{"compound": "the reaction CH2C(C)CH* → CH2CC* + CH* on Ru(0001) precovered with 3.9 CN per nm²", "system": "1.02 nm² cell", "method": "harmonic transition-state theory on rev-vdW-DF2", "remark": "this method missed its lab check on clean surfaces' barriers", "log10 of the forward rate constant in s⁻¹ (200 °C)": 6.4, "log10 of the forward rate constant in s⁻¹ (300 °C)": 7.7, "log10 of the forward rate constant in s⁻¹ (400 °C)": 8.6}
{"compound": "CF3CO(a) → CF3(a) + CO(a) on iodine-precovered rhodium (111) at 4.0 I nm⁻²", "system": "1.01 nm² of surface per periodic cell", "method": "harmonic transition-state theory on RPBE//rev-vdW-DF2", "log10 of the forward rate constant in s⁻¹ (200 °C)": -2.8, "log10 of the forward rate constant in s⁻¹ (300 °C)": 0.1, "log10 of the forward rate constant in s⁻¹ (400 °C)": 2.1, "log10 of the backward rate constant in s⁻¹ (300 °C, per site at unit coverages)": -8.0}